Computed values

InGaZnO4 quenched into the amorphous state at 3 K ps⁻¹, H atom (neighbours Zn at 1.63 Å (which has 3 O), In at 1.83 Å (4 O); nearest O at 2.63 and 2.63 Å) at interstitial H (charge -1; as H on metal; nearest metals Zn at 1.6 Å, In at 1.8 Å, In at 3.4 Å, In at 3.4 Å and Zn at 3.4 Å) / LAK on r2SCAN geometries (remark: such values missed their lab check, which had only other elements; a learned potential made the glass; usually not the lowest form at this charge; includes a lasting rearrangement of the glass) / quadrupole coupling C_Q of ²H 0.081 MHz / field-gradient asymmetry η 0.30